First-principles data

[HSE] NaPtPO4 [I4/mcm, No. 140] (remark: doubtful: it includes the strain energy of another functional's geometry): enthalpy of formation = -1.74 eV per atom
[GGA-PBEsol] Ga3AlP2Sb2 [P3m1]: enthalpy of formation = -0.21 eV per atom
[r²SCAN] Nb6IrRh [Pm-3, No. 200]: enthalpy of formation = -0.41 eV per atom
[r²SCAN] LaInS2 [Pmma, No. 51]: enthalpy of formation = -1.27 eV per atom
[PET-OMAD-S (machine-learned potential)] TlPbTeI [R3m, No. 160]: enthalpy of formation = -0.51 eV per atom
[LDA] Cr2RuIr5 [I4/mmm, No. 139] (remark: doubtful: it includes the strain energy of another functional's geometry): enthalpy of formation = -0.14 eV per atom
[r2SCAN+D3(BJ)] W2NbC2Si [Cm, No. 8]: enthalpy of formation = 0.12 eV per atom
[vdW-DF3-opt2] MgSn [Pm-3m, No. 221]: enthalpy of formation = -0.11 eV per atom
[GGA-PBEsol] Li2CaLa3Co3Cu3 [C2, No. 5]: enthalpy of formation = 0.06 eV per atom
[GGA-PBEsol] Mg2Cd3STe4 [R3m]: enthalpy of formation = -0.62 eV per atom
[LDA] ordered BeZn2STe0.5Se1.5 [C2, No. 5] (remark: doubtful: it includes the strain energy of another functional's geometry): enthalpy of formation = -0.69 eV per atom
[GGA-PBEsol] Y2LiSn [P4/mmm, No. 123]: enthalpy of formation = -0.48 eV per atom